Relaxed structures from a DFT study of Ti substituting for Al at the coincidence interface of Al3Sc(111) with Ti-terminated TiN(111)

They can include metastable forms and reference structures, such as a clean host or a free molecule. Learned potentials proposed many of the starting structures, and made any amorphous part.

A periodic cell (Al53N36Sc18Ti49), relaxed in r2SCAN with the first 36 atoms held:
156
Lattice="8.6688 5.0049 0 -8.6688 5.0049 0 0 0 23.9776" pbc="T T T"
N -1.446 0.846 19.349
N 1.444 0.838 19.344
N -2.883 3.336 19.349
N -0.008 3.336 19.349
N 2.896 3.336 19.349
N 5.771 3.336 19.349
N -1.446 5.843 19.344
N 4.334 5.843 19.344
N -4.335 5.851 19.349
N 1.444 5.851 19.349
N 0.007 8.341 19.349
N 2.882 8.341 19.349
Ti 0.006 0.008 20.512
Ti 1.444 2.498 20.512
Ti -5.787 5.013 20.512
Ti -2.884 5.012 20.512
Ti -0.008 5.012 20.512
Ti 2.896 5.012 20.512
Ti 5.772 5.012 20.512
Ti -1.446 7.503 20.512
Ti 4.334 7.503 20.512
Ti -1.446 2.506 20.576
Ti 4.334 2.506 20.576
Ti 1.444 7.511 20.576
Al 0.046 1.645 22.808
Al 2.842 1.645 22.808
Al -7.225 4.228 22.808
Al -1.446 4.228 22.808
Al 4.334 4.228 22.808
Al -2.844 6.65 22.808
Al -0.047 6.65 22.808
Al 5.732 6.65 22.808
Al 2.936 6.65 22.808
Sc -4.335 4.174 23
Sc 1.444 4.174 23
Sc 7.223 4.174 23
Al 0.016 0.014 1.299
Sc -1.447 2.508 1.284
Al 1.444 2.478 1.294
Sc 4.335 2.506 1.279
Al -5.798 5.018 1.299
Al -2.875 5.02 1.297
Al -0.021 5.02 1.292
Al 2.91 5.022 1.295
Al 5.763 5.02 1.299
Al -1.446 7.489 1.296
Sc 1.443 7.511 1.284
Al 4.334 7.491 1.299
Sc -1.45 5.845 3.645
Al -1.449 0.842 3.665
Sc 1.44 0.836 3.653
Al -5.784 3.342 3.666
Al -2.883 3.342 3.675
Al -0.014 3.339 3.67
Al 2.901 3.334 3.66
Al 5.774 3.34 3.668
Al -4.337 5.848 3.667
Sc 4.333 5.847 3.652
Al 1.438 5.855 3.669
Al 0.002 8.338 3.674
Al -2.882 1.683 6.022
Al -0.005 1.68 6.03
Sc -4.34 4.172 6.043
Sc 1.476 4.157 6.005
Al 4.344 4.168 6.032
Sc 7.225 4.183 6.043
Al -5.768 6.674 6.032
Al -2.887 6.676 6.031
Al 2.882 6.677 6.031
Al 1.44 9.17 6.02
Al -1.419 4.191 6.075
Al -0.001 6.646 6.076
Al -4.33 2.536 8.408
Sc -1.47 2.461 8.425
Al 1.43 2.551 8.4
Al -5.741 5.015 8.399
Al -2.85 4.999 8.389
Ti 0.024 4.997 8.436
Al 2.848 5.003 8.397
Al 5.792 4.976 8.398
Sc -4.327 7.509 8.409
Al -1.414 7.486 8.389
Sc 1.473 7.56 8.426
Al -0.019 9.998 8.406
Sc -7.222 5.823 10.679
Sc -1.458 5.852 10.703
Sc 4.353 5.852 10.68
Al 0.037 3.372 10.839
Al 1.437 5.798 10.839
Al -5.72 3.361 10.881
Al -2.927 3.363 10.872
Al 2.84 3.37 10.857
Al 5.825 3.364 10.863
Al -4.332 5.794 10.863
Al 7.236 5.784 10.881
Al -0.038 8.368 10.872
Ti -1.445 2.508 13.102
Ti 4.336 2.506 13.105
Ti 1.443 7.512 13.101
Ti -4.335 2.513 13.178
Ti 1.44 2.517 13.156
Ti -5.773 5.01 13.169
Ti -2.895 5.007 13.168
Ti 0.006 5.006 13.182
Ti 2.878 5.008 13.156
Ti 5.782 5.004 13.169
Ti 8.662 5.007 13.178
Ti -1.445 7.518 13.168
N -2.883 1.676 14.331
N -0.007 1.678 14.328
N 2.894 1.68 14.329
N -4.335 4.176 14.337
N -1.446 4.167 14.334
N 1.445 4.175 14.334
N 4.33 4.167 14.328
N 7.222 4.175 14.337
N -2.898 6.682 14.335
N 0.007 6.682 14.335
N 2.881 6.681 14.328
N 1.445 9.172 14.331
Ti -1.446 0.838 15.563
Ti 1.444 0.84 15.558
Ti -5.78 3.341 15.563
Ti -2.892 3.342 15.564
Ti 0.002 3.34 15.563
Ti 2.886 3.342 15.56
Ti 5.781 3.343 15.563
Ti -4.336 5.84 15.562
Ti -1.447 5.843 15.564
Ti 1.446 5.841 15.563
Ti 4.332 5.842 15.558
Ti -0.003 8.346 15.564
N -0.001 0.004 16.84
N -4.336 2.506 16.84
N -1.445 2.507 16.841
N 1.444 2.507 16.84
N 4.333 2.507 16.84
N -5.78 5.009 16.84
N -2.891 5.009 16.841
N -0.001 5.009 16.841
N 2.889 5.009 16.84
N 5.778 5.009 16.84
N -1.446 7.512 16.841
N 1.444 7.511 16.841
Ti -2.893 1.671 18.117
Ti 0.001 1.672 18.117
Ti 2.886 1.672 18.117
Ti -7.225 4.178 18.117
Ti -4.335 4.176 18.12
Ti -1.446 4.177 18.118
Ti 1.444 4.175 18.12
Ti 4.333 4.178 18.117
Ti 7.223 4.175 18.12
Ti -2.889 6.677 18.117
Ti -0.003 6.677 18.118
Ti 2.891 6.677 18.117

A periodic cell (Al53N36Sc18Ti49), relaxed in r2SCAN with the first 36 atoms held:
156
Lattice="8.6688 5.0049 0 -8.6688 5.0049 0 0 0 23.9776" pbc="T T T"
N -1.446 0.846 19.349
N 1.444 0.838 19.344
N -2.883 3.336 19.349
N -0.008 3.336 19.349
N 2.896 3.336 19.349
N 5.771 3.336 19.349
N -1.446 5.843 19.344
N 4.334 5.843 19.344
N -4.335 5.851 19.349
N 1.444 5.851 19.349
N 0.007 8.341 19.349
N 2.882 8.341 19.349
Ti 0.006 0.008 20.512
Ti 1.444 2.498 20.512
Ti -5.787 5.013 20.512
Ti -2.884 5.012 20.512
Ti -0.008 5.012 20.512
Ti 2.896 5.012 20.512
Ti 5.772 5.012 20.512
Ti -1.446 7.503 20.512
Ti 4.334 7.503 20.512
Ti -1.446 2.506 20.576
Ti 4.334 2.506 20.576
Ti 1.444 7.511 20.576
Al 0.046 1.645 22.808
Al 2.842 1.645 22.808
Al -7.225 4.228 22.808
Al -1.446 4.228 22.808
Al 4.334 4.228 22.808
Al -2.844 6.65 22.808
Al -0.047 6.65 22.808
Al 5.732 6.65 22.808
Al 2.936 6.65 22.808
Sc -4.335 4.174 23
Sc 1.444 4.174 23
Sc 7.223 4.174 23
Al 0.011 0.019 1.296
Sc -1.451 2.51 1.279
Al 1.437 2.486 1.296
Sc 4.328 2.509 1.28
Al -5.805 5.023 1.296
Al -2.88 5.024 1.295
Al -0.025 5.023 1.294
Al 2.9 5.024 1.297
Al 5.754 5.023 1.296
Al -1.452 7.492 1.294
Sc 1.438 7.514 1.278
Al 4.326 7.491 1.296
Sc -1.458 5.85 3.644
Sc 1.429 0.847 3.651
Al -1.459 0.851 3.666
Al -2.899 3.344 3.665
Al -0.019 3.346 3.666
Al 2.88 3.345 3.667
Al 5.761 3.345 3.666
Al -4.348 5.855 3.665
Al 1.43 5.856 3.665
Sc 4.319 5.85 3.651
Al -0.008 8.351 3.666
Al 2.871 8.351 3.667
Al -2.904 1.688 6.021
Al -0.021 1.689 6.03
Al 2.869 1.685 6.027
Sc -4.357 4.182 6.044
Al -1.466 4.18 6.02
Sc 1.422 4.188 6.035
Al 4.313 4.186 6.028
Sc 7.207 4.191 6.043
Al -2.909 6.688 6.013
Al -0.015 6.693 6.02
Al 2.865 6.687 6.03
Al 1.424 9.185 6.02
Al -4.361 2.534 8.389
Sc -1.477 2.514 8.406
Sc 4.334 2.507 8.372
Al 1.433 2.571 8.446
Al -5.779 5.016 8.396
Al -2.925 5.004 8.401
Al -0.005 5.012 8.381
Al 2.83 4.989 8.445
Al 5.774 5.005 8.397
Al 8.634 5.02 8.389
Al -1.458 7.548 8.401
Sc 1.424 7.539 8.405
Sc 1.402 0.823 10.681
Sc -1.437 5.84 10.669
Sc 4.327 5.892 10.681
Al 0.078 3.359 10.847
Al 1.469 5.769 10.845
Ti 2.895 3.341 10.902
Al 5.78 3.346 10.875
Al -5.741 3.388 10.862
Al -2.943 3.392 10.864
Al -4.338 5.843 10.874
Al 7.203 5.789 10.861
Al -0.071 8.369 10.864
Ti -1.446 2.503 13.098
Ti 0.037 4.988 13.146
Ti -4.316 7.501 13.137
Ti 1.448 7.516 13.098
Ti -4.337 2.52 13.175
Ti 1.444 2.51 13.16
Ti -5.771 5.029 13.158
Ti -2.885 5.004 13.175
Ti 2.887 5.008 13.159
Ti 5.766 4.992 13.158
Ti 8.655 5.005 13.174
Ti -1.437 7.511 13.175
N -2.883 1.674 14.326
N -0.011 1.673 14.336
N 2.896 1.68 14.348
N -7.222 4.169 14.326
N -4.334 4.179 14.332
N -1.436 4.165 14.323
N 4.331 4.166 14.348
N 7.221 4.172 14.331
N -2.884 6.674 14.344
N 0.013 6.674 14.323
N 2.883 6.686 14.336
N 1.451 4.171 14.355
Ti 1.443 0.836 15.561
Ti -5.775 3.346 15.56
Ti -2.89 3.34 15.561
Ti -0.005 3.334 15.562
Ti 2.889 3.34 15.571
Ti -4.327 5.834 15.57
Ti -1.439 5.839 15.558
Ti 1.447 5.85 15.562
Ti 4.335 5.845 15.561
Ti 7.221 5.837 15.559
Ti -2.878 8.344 15.57
Ti 0 8.345 15.561
N -0.002 0.002 16.84
N -4.334 2.509 16.84
N -1.446 2.505 16.84
N 1.443 2.504 16.843
N 4.337 2.505 16.845
N -5.78 5.01 16.84
N -2.886 5.006 16.842
N 0.005 5.006 16.837
N 2.89 5.011 16.844
N 5.778 5.008 16.841
N -1.441 7.509 16.842
N 1.446 7.512 16.84
Ti -2.892 1.672 18.117
Ti 0.002 1.671 18.117
Ti 2.887 1.671 18.119
Ti -7.225 4.176 18.117
Ti -4.335 4.175 18.121
Ti -1.445 4.177 18.117
Ti 1.445 4.174 18.119
Ti 4.333 4.177 18.119
Ti 7.223 4.175 18.122
Ti -2.887 6.676 18.118
Ti -0.003 6.675 18.117
Ti 2.892 6.677 18.117

A periodic cell (Al53N36Sc18Ti49, net moment 2.1 μB), relaxed in r2SCAN with the first 36 atoms held:
156
Lattice="8.6688 5.0049 0 -8.6688 5.0049 0 0 0 23.9776" pbc="T T T"
N -1.446 0.846 19.349
N 1.444 0.838 19.344
N -2.883 3.336 19.349
N -0.008 3.336 19.349
N 2.896 3.336 19.349
N 5.771 3.336 19.349
N -1.446 5.843 19.344
N 4.334 5.843 19.344
N -4.335 5.851 19.349
N 1.444 5.851 19.349
N 0.007 8.341 19.349
N 2.882 8.341 19.349
Ti 0.006 0.008 20.512
Ti 1.444 2.498 20.512
Ti -5.787 5.013 20.512
Ti -2.884 5.012 20.512
Ti -0.008 5.012 20.512
Ti 2.896 5.012 20.512
Ti 5.772 5.012 20.512
Ti -1.446 7.503 20.512
Ti 4.334 7.503 20.512
Ti -1.446 2.506 20.576
Ti 4.334 2.506 20.576
Ti 1.444 7.511 20.576
Al 0.046 1.645 22.808
Al 2.842 1.645 22.808
Al -7.225 4.228 22.808
Al -1.446 4.228 22.808
Al 4.334 4.228 22.808
Al -2.844 6.65 22.808
Al -0.047 6.65 22.808
Al 5.732 6.65 22.808
Al 2.936 6.65 22.808
Sc -4.335 4.174 23
Sc 1.444 4.174 23
Sc 7.223 4.174 23
Al 0.014 0.016 1.299
Sc -1.448 2.509 1.283
Al 1.442 2.48 1.294
Sc 4.334 2.506 1.277
Al -5.801 5.019 1.298
Al -2.876 5.021 1.296
Al -0.021 5.02 1.294
Al 2.908 5.022 1.295
Al 5.76 5.022 1.298
Al -1.448 7.49 1.295
Sc 1.441 7.511 1.283
Al 4.331 7.49 1.298
Sc -1.454 5.847 3.642
Al -1.451 0.845 3.664
Sc 1.436 0.838 3.653
Al -5.788 3.343 3.665
Al -2.887 3.343 3.673
Al -0.016 3.341 3.669
Al 2.898 3.335 3.658
Al 5.769 3.342 3.666
Sc 4.329 5.849 3.652
Al -4.341 5.85 3.665
Al 1.436 5.855 3.668
Al -0.002 8.341 3.672
Al -2.887 1.686 6.022
Al -0.007 1.684 6.031
Al 2.895 1.674 6.03
Sc -4.349 4.173 6.04
Sc 1.465 4.163 6.012
Al 4.336 4.17 6.03
Sc 7.219 4.19 6.041
Al -2.9 6.683 6.022
Al 2.878 6.677 6.033
Al 1.435 9.172 6.021
Al -1.438 4.19 6.058
Al -0.01 6.662 6.058
Al -4.334 2.534 8.407
Sc -1.467 2.471 8.424
Al 1.44 2.549 8.41
Sc 4.338 2.506 8.411
Al -5.745 5.014 8.401
Al -2.868 5.004 8.386
Ti 0.021 4.998 8.424
Al 2.854 4.996 8.408
Al 5.791 4.979 8.4
Al 8.649 4.997 8.405
Al -1.428 7.499 8.387
Sc 1.466 7.552 8.424
Sc -7.22 5.822 10.681
Sc -1.453 5.848 10.69
Sc 4.355 5.85 10.682
Al 0.044 3.371 10.849
Al 1.441 5.792 10.848
Al -5.722 3.361 10.882
Al -2.929 3.366 10.873
Al 2.852 3.363 10.864
Al 5.825 3.363 10.867
Al -4.331 5.794 10.867
Al 7.236 5.786 10.882
Al -0.041 8.367 10.873
Ti -1.445 2.507 13.104
Ti 4.338 2.505 13.109
Ti 1.445 7.512 13.103
Ti -4.334 2.513 13.178
Ti 1.442 2.516 13.158
Ti -5.772 5.009 13.17
Ti -2.894 5.005 13.169
Ti 0.007 5.006 13.182
Ti 2.881 5.007 13.157
Ti 5.784 5.003 13.17
Ti 8.663 5.006 13.178
Ti -1.443 7.518 13.169
N -2.882 1.675 14.332
N -0.006 1.678 14.329
N 2.896 1.679 14.33
N -4.334 4.176 14.338
N -1.445 4.166 14.334
N 1.446 4.174 14.335
N 4.332 4.167 14.33
N 7.224 4.174 14.338
N -2.896 6.681 14.335
N 0.008 6.682 14.335
N 2.882 6.68 14.329
N 1.446 9.172 14.332
Ti -1.444 0.837 15.563
Ti 1.445 0.839 15.559
Ti -5.778 3.341 15.563
Ti -2.891 3.341 15.565
Ti 0.003 3.34 15.564
Ti 2.887 3.342 15.561
Ti 5.782 3.342 15.563
Ti -4.334 5.839 15.563
Ti -1.445 5.843 15.563
Ti 1.447 5.841 15.563
Ti 4.333 5.841 15.559
Ti -0.002 8.346 15.565
N 0 0.004 16.841
N -4.335 2.506 16.841
N -1.445 2.506 16.841
N 1.445 2.507 16.84
N 4.334 2.507 16.84
N -5.78 5.009 16.84
N -2.89 5.009 16.841
N 0 5.009 16.841
N 2.889 5.008 16.84
N 5.779 5.009 16.84
N -1.445 7.512 16.841
N 1.445 7.511 16.841
Ti -2.892 1.671 18.117
Ti 0.001 1.672 18.117
Ti 2.886 1.672 18.117
Ti -7.224 4.177 18.118
Ti -4.335 4.175 18.121
Ti -1.446 4.177 18.119
Ti 1.444 4.175 18.12
Ti 4.333 4.178 18.118
Ti 7.223 4.175 18.121
Ti -2.888 6.676 18.117
Ti -0.003 6.677 18.119
Ti 2.891 6.676 18.118

A periodic cell (Al53N36Sc18Ti49, net moment 1 μB), relaxed in r2SCAN with the first 36 atoms held:
156
Lattice="8.6688 5.0049 0 -8.6688 5.0049 0 0 0 23.9776" pbc="T T T"
N -1.446 0.846 19.349
N 1.444 0.838 19.344
N -2.883 3.336 19.349
N -0.008 3.336 19.349
N 2.896 3.336 19.349
N 5.771 3.336 19.349
N -1.446 5.843 19.344
N 4.334 5.843 19.344
N -4.335 5.851 19.349
N 1.444 5.851 19.349
N 0.007 8.341 19.349
N 2.882 8.341 19.349
Ti 0.006 0.008 20.512
Ti 1.444 2.498 20.512
Ti -5.787 5.013 20.512
Ti -2.884 5.012 20.512
Ti -0.008 5.012 20.512
Ti 2.896 5.012 20.512
Ti 5.772 5.012 20.512
Ti -1.446 7.503 20.512
Ti 4.334 7.503 20.512
Ti -1.446 2.506 20.576
Ti 4.334 2.506 20.576
Ti 1.444 7.511 20.576
Al 0.046 1.645 22.808
Al 2.842 1.645 22.808
Al -7.225 4.228 22.808
Al -1.446 4.228 22.808
Al 4.334 4.228 22.808
Al -2.844 6.65 22.808
Al -0.047 6.65 22.808
Al 5.732 6.65 22.808
Al 2.936 6.65 22.808
Sc -4.335 4.174 23
Sc 1.444 4.174 23
Sc 7.223 4.174 23
Al 0.012 0.018 1.296
Sc -1.45 2.509 1.279
Al 1.439 2.485 1.295
Sc 4.33 2.508 1.28
Al -5.803 5.022 1.296
Al -2.878 5.023 1.294
Al -0.024 5.022 1.294
Al 2.902 5.023 1.296
Al 5.756 5.022 1.296
Al -1.451 7.49 1.294
Sc 1.44 7.513 1.278
Al 4.328 7.49 1.295
Sc 1.433 0.846 3.649
Sc -1.455 5.848 3.643
Sc 4.322 5.849 3.65
Al -1.456 0.85 3.665
Al -2.896 3.343 3.664
Al -0.016 3.345 3.665
Al 2.883 3.344 3.666
Al 5.764 3.344 3.665
Al -4.345 5.853 3.664
Al 1.433 5.854 3.664
Al -0.005 8.349 3.664
Al 2.874 8.35 3.666
Al -2.901 1.685 6.02
Al -0.018 1.686 6.027
Al 2.872 1.682 6.026
Sc -4.352 4.18 6.042
Al -1.462 4.178 6.019
Sc 1.425 4.186 6.033
Al 4.317 4.185 6.026
Sc 7.212 4.188 6.041
Al -2.905 6.686 6.013
Al -0.01 6.691 6.018
Al 2.868 6.686 6.027
Al 1.428 9.183 6.019
Al -4.357 2.532 8.387
Sc -1.472 2.513 8.404
Sc 4.337 2.505 8.376
Al 1.436 2.562 8.436
Al -5.774 5.01 8.393
Al -2.922 5.001 8.399
Al -0.001 5.01 8.381
Al 2.841 4.991 8.434
Al 5.782 5.004 8.394
Al 8.638 5.018 8.387
Al -1.454 7.547 8.4
Sc 1.427 7.535 8.404
Sc 1.409 0.823 10.677
Sc -1.435 5.839 10.667
Sc 4.33 5.885 10.678
Al 1.466 5.775 10.85
Ti 2.897 3.339 10.899
Al 5.798 3.35 10.867
Al -5.738 3.383 10.863
Al -2.941 3.386 10.865
Al 0.071 3.359 10.851
Al -4.332 5.825 10.866
Al 7.209 5.79 10.862
Al -0.064 8.369 10.865
Ti -1.448 2.503 13.101
Ti 0.036 4.989 13.146
Ti -4.32 7.504 13.131
Ti 1.446 7.517 13.101
Ti -4.338 2.521 13.175
Ti 1.442 2.51 13.166
Ti -5.772 5.029 13.157
Ti -2.887 5.005 13.174
Ti 2.886 5.011 13.165
Ti 5.766 4.993 13.157
Ti 8.655 5.006 13.174
Ti -1.439 7.512 13.174
N -2.884 1.675 14.326
N -0.012 1.674 14.337
N 2.896 1.68 14.348
N -7.223 4.17 14.326
N -4.335 4.179 14.331
N -1.437 4.166 14.323
N 4.331 4.166 14.348
N 7.22 4.173 14.331
N -2.887 6.676 14.343
N 0.012 6.675 14.324
N 2.883 6.687 14.337
N 1.45 4.172 14.356
Ti 1.442 0.836 15.562
Ti -5.776 3.346 15.56
Ti -2.891 3.341 15.562
Ti -0.006 3.336 15.564
Ti 2.889 3.34 15.571
Ti -4.328 5.835 15.568
Ti -1.44 5.84 15.558
Ti 4.334 5.846 15.563
Ti 7.221 5.838 15.56
Ti 1.446 5.85 15.564
Ti -2.879 8.344 15.568
Ti -0.002 8.346 15.562
N -0.002 0.002 16.84
N -4.335 2.509 16.84
N -1.446 2.505 16.84
N 1.442 2.505 16.844
N 4.336 2.505 16.844
N -5.78 5.011 16.84
N -2.886 5.007 16.842
N 0.004 5.007 16.838
N 2.889 5.012 16.844
N 5.777 5.008 16.841
N -1.442 7.51 16.842
N 1.445 7.513 16.84
Ti -2.892 1.673 18.117
Ti 0.001 1.671 18.118
Ti 2.887 1.671 18.119
Ti -7.225 4.176 18.117
Ti -4.335 4.175 18.121
Ti -1.445 4.177 18.117
Ti 1.445 4.175 18.119
Ti 4.333 4.177 18.119
Ti 7.223 4.175 18.121
Ti -2.887 6.676 18.117
Ti -0.003 6.675 18.117
Ti 2.891 6.677 18.118

A slab (Al53N36Sc18Ti49, net moment 9.5 μB), relaxed in r2SCAN with the first 36 atoms held:
156
Lattice="8.6688 5.0049 0 -8.6688 5.0049 0 0 0 34.71" pbc="T T F"
N -1.446 0.846 12.681
N 1.444 0.838 12.676
N -2.883 3.336 12.681
N -0.008 3.336 12.681
N 2.896 3.336 12.681
N 5.771 3.336 12.681
N -1.446 5.843 12.676
N 4.333 5.843 12.676
N -4.336 5.851 12.681
N 1.444 5.851 12.681
N 0.006 8.341 12.681
N 2.881 8.341 12.681
Ti 0.006 0.007 13.844
Ti 1.444 2.498 13.844
Ti -5.787 5.012 13.844
Ti -2.884 5.012 13.844
Ti -0.008 5.012 13.844
Ti 2.895 5.012 13.844
Ti 5.772 5.012 13.844
Ti -1.446 7.503 13.844
Ti 4.333 7.503 13.844
Ti -1.446 2.506 13.908
Ti 4.334 2.506 13.908
Ti 1.444 7.511 13.908
Al 0.046 1.645 16.14
Al 2.842 1.645 16.14
Al -7.225 4.228 16.14
Al -1.446 4.228 16.14
Al 4.334 4.228 16.14
Al -2.844 6.65 16.14
Al -0.048 6.65 16.14
Al 5.732 6.65 16.14
Al 2.935 6.65 16.14
Sc -4.336 4.174 16.332
Sc 1.444 4.174 16.332
Sc 7.223 4.174 16.332
Ti 0 0.002 6.5
Ti -4.335 2.505 6.499
Ti -1.445 2.505 6.501
Ti 1.445 2.505 6.499
Ti 4.334 2.505 6.501
Ti -5.78 5.007 6.5
Ti -2.89 5.007 6.5
Ti 0 5.007 6.499
Ti 2.889 5.007 6.499
Ti 5.779 5.007 6.499
Ti -1.445 7.51 6.499
Ti 1.445 7.51 6.501
N -2.89 1.672 7.663
N -0.001 1.672 7.663
N 2.889 1.672 7.663
N -7.225 4.174 7.663
N -4.335 4.174 7.662
N -1.445 4.174 7.663
N 1.444 4.174 7.662
N 4.334 4.174 7.663
N 7.223 4.174 7.662
N -2.89 6.676 7.663
N -0.001 6.677 7.663
N 2.889 6.676 7.663
Ti -1.446 0.837 8.893
Ti 1.444 0.837 8.891
Ti -5.78 3.34 8.893
Ti -2.891 3.34 8.894
Ti 0 3.34 8.893
Ti 2.888 3.34 8.893
Ti 5.779 3.34 8.893
Ti -4.335 5.842 8.893
Ti -1.446 5.842 8.891
Ti 1.444 5.842 8.893
Ti 4.334 5.842 8.891
Ti -0.001 8.345 8.894
N -0.002 0.003 10.173
N -4.335 2.507 10.173
N -1.446 2.506 10.175
N 1.444 2.507 10.173
N 4.334 2.506 10.175
N -5.779 5.008 10.173
N -2.891 5.008 10.173
N 0 5.008 10.173
N 2.888 5.008 10.173
N 5.779 5.008 10.173
N -1.446 7.512 10.173
N 1.444 7.511 10.175
Ti -2.892 1.671 11.452
Ti 0 1.671 11.452
Ti 2.887 1.671 11.452
Ti -7.225 4.176 11.452
Ti -4.336 4.175 11.453
Ti -1.446 4.176 11.452
Ti 1.444 4.175 11.453
Ti 4.333 4.176 11.452
Ti 7.223 4.175 11.453
Ti -2.889 6.676 11.452
Ti -0.002 6.676 11.452
Ti 2.89 6.676 11.452
Al 0.016 0.016 18.609
Sc -1.447 2.509 18.593
Al 1.443 2.481 18.607
Sc 4.334 2.507 18.589
Al -5.797 5.019 18.611
Al -2.874 5.023 18.608
Al -0.019 5.021 18.61
Al 2.908 5.023 18.609
Al 5.763 5.021 18.61
Al -1.447 7.489 18.607
Sc 1.442 7.511 18.593
Al 4.333 7.49 18.608
Al -1.447 0.845 20.978
Sc 1.44 0.838 20.966
Al -5.784 3.343 20.979
Al -2.885 3.346 20.986
Al -0.012 3.343 20.988
Al 2.894 3.341 20.976
Al 5.772 3.343 20.983
Sc -1.453 5.849 20.961
Al -4.339 5.853 20.983
Al 1.439 5.855 20.987
Sc 4.334 5.851 20.965
Al -0.001 8.341 20.985
Al -2.883 1.687 23.335
Al 0.003 1.681 23.345
Al 2.895 1.673 23.348
Sc -4.344 4.178 23.349
Sc 1.462 4.169 23.338
Sc 7.221 4.189 23.349
Al -2.892 6.682 23.349
Al 2.889 6.675 23.346
Al 1.438 9.174 23.336
Al -1.434 4.2 23.383
Al 4.341 4.175 23.35
Al -0.013 6.66 23.382
Al -4.332 2.542 25.742
Sc -1.457 2.482 25.691
Sc 4.339 2.508 25.701
Al 1.438 2.554 25.746
Al -5.739 5.006 25.74
Al 2.851 5 25.747
Al 5.806 4.981 25.741
Al 8.643 4.995 25.746
Sc 1.466 7.542 25.691
Al -2.881 5.006 25.753
Ti 0.003 5.012 25.796
Al -1.433 7.513 25.752
Sc -7.209 5.819 28.031
Sc 4.366 5.852 28.03
Sc -1.454 5.854 28.119
Al -1.417 0.825 28.202
Al -5.749 3.331 28.203
Al 0.06 3.318 28.161
Al -2.915 3.364 28.21
Al 2.868 3.358 28.185
Al 5.832 3.393 28.181
Al -4.349 5.783 28.182
Al 1.498 5.811 28.158
Al -0.029 8.362 28.205

A slab (Al53N36Sc18Ti49, net moment 10 μB), relaxed in r2SCAN with the first 36 atoms held:
156
Lattice="8.6688 5.0049 0 -8.6688 5.0049 0 0 0 34.71" pbc="T T F"
N -1.446 0.846 12.681
N 1.444 0.838 12.676
N -2.883 3.336 12.681
N -0.008 3.336 12.681
N 2.896 3.336 12.681
N 5.771 3.336 12.681
N -1.446 5.843 12.676
N 4.333 5.843 12.676
N -4.336 5.851 12.681
N 1.444 5.851 12.681
N 0.006 8.341 12.681
N 2.881 8.341 12.681
Ti 0.006 0.007 13.844
Ti 1.444 2.498 13.844
Ti -5.787 5.012 13.844
Ti -2.884 5.012 13.844
Ti -0.008 5.012 13.844
Ti 2.895 5.012 13.844
Ti 5.772 5.012 13.844
Ti -1.446 7.503 13.844
Ti 4.333 7.503 13.844
Ti -1.446 2.506 13.908
Ti 4.334 2.506 13.908
Ti 1.444 7.511 13.908
Al 0.046 1.645 16.14
Al 2.842 1.645 16.14
Al -7.225 4.228 16.14
Al -1.446 4.228 16.14
Al 4.334 4.228 16.14
Al -2.844 6.65 16.14
Al -0.048 6.65 16.14
Al 5.732 6.65 16.14
Al 2.935 6.65 16.14
Sc -4.336 4.174 16.332
Sc 1.444 4.174 16.332
Sc 7.223 4.174 16.332
Ti 0 0.002 6.5
Ti -4.335 2.505 6.499
Ti -1.445 2.505 6.501
Ti 1.445 2.505 6.499
Ti 4.334 2.505 6.501
Ti -5.78 5.007 6.5
Ti -2.89 5.007 6.5
Ti 0 5.007 6.499
Ti 2.889 5.007 6.499
Ti 5.779 5.007 6.5
Ti -1.445 7.51 6.499
Ti 1.445 7.51 6.501
N -2.89 1.672 7.663
N -0.001 1.672 7.663
N 2.889 1.672 7.663
N -7.225 4.174 7.663
N -4.335 4.174 7.662
N -1.445 4.174 7.663
N 1.444 4.174 7.662
N 4.334 4.174 7.663
N 7.223 4.174 7.662
N -2.89 6.676 7.663
N -0.001 6.677 7.663
N 2.889 6.676 7.663
Ti -1.446 0.837 8.893
Ti 1.444 0.837 8.891
Ti -5.78 3.34 8.893
Ti -2.891 3.34 8.894
Ti 0 3.34 8.893
Ti 2.888 3.34 8.893
Ti 5.779 3.34 8.893
Ti -4.335 5.842 8.893
Ti -1.446 5.842 8.891
Ti 1.444 5.842 8.893
Ti 4.334 5.842 8.891
Ti -0.001 8.345 8.894
N -0.002 0.003 10.173
N -4.335 2.507 10.173
N -1.446 2.506 10.175
N 1.444 2.507 10.173
N 4.334 2.506 10.175
N -5.779 5.008 10.173
N -2.891 5.008 10.173
N 0 5.008 10.173
N 2.888 5.008 10.173
N 5.779 5.008 10.173
N -1.446 7.512 10.173
N 1.444 7.511 10.175
Ti -2.892 1.671 11.452
Ti 0 1.671 11.452
Ti 2.887 1.671 11.452
Ti -7.225 4.176 11.452
Ti -4.336 4.175 11.453
Ti -1.446 4.176 11.452
Ti 1.444 4.175 11.453
Ti 4.333 4.176 11.452
Ti 7.223 4.175 11.453
Ti -2.889 6.676 11.451
Ti -0.002 6.676 11.452
Ti 2.89 6.676 11.451
Al 0.015 0.017 18.609
Sc -1.447 2.507 18.59
Al 1.443 2.485 18.609
Sc 4.334 2.507 18.596
Al -5.799 5.022 18.609
Al -2.874 5.021 18.609
Al -0.019 5.021 18.61
Al 2.905 5.022 18.61
Al 5.759 5.021 18.609
Al -1.447 7.489 18.607
Sc 1.443 7.513 18.589
Al 4.332 7.489 18.609
Al -1.446 0.847 20.982
Sc 1.442 0.845 20.966
Al -5.785 3.342 20.982
Al -2.888 3.343 20.981
Al -0.005 3.344 20.982
Al 2.89 3.343 20.988
Al 5.771 3.343 20.987
Sc -1.449 5.847 20.962
Sc 4.33 5.845 20.967
Al -4.338 5.853 20.986
Al 1.442 5.851 20.981
Al 0 8.348 20.98
Al -2.891 1.677 23.34
Al 0.001 1.68 23.346
Al -7.226 4.179 23.341
Al -1.452 4.179 23.339
Al -2.896 6.686 23.348
Al -0.004 6.687 23.339
Al 2.887 6.678 23.348
Al 2.885 1.681 23.355
Sc -4.34 4.175 23.35
Sc 1.436 4.185 23.357
Al 4.328 4.182 23.356
Sc 7.225 4.187 23.35
Al -4.341 2.532 25.737
Sc -1.453 2.518 25.676
Sc 4.33 2.514 25.718
Al -5.762 4.995 25.732
Al -2.919 4.99 25.742
Al 0.009 5.007 25.733
Al 5.806 5.009 25.734
Al 8.652 5.01 25.736
Sc 1.435 7.522 25.675
Al -1.44 7.556 25.743
Al 1.448 2.558 25.785
Al 2.852 4.99 25.786
Sc -1.441 5.847 28.024
Sc -7.221 5.829 28.051
Sc 4.355 5.858 28.052
Al -1.42 0.832 28.183
Al -5.756 3.332 28.183
Al 0.041 3.347 28.166
Ti 2.951 3.313 28.207
Al -2.896 3.371 28.188
Al 5.865 3.403 28.162
Al -4.339 5.748 28.157
Al 1.462 5.816 28.166
Al -0.025 8.343 28.186
